Simulation summary

According to r2SCAN, TiSc2SrO6 in R32, #155 has a CBM effective mass of 1.20 m₀.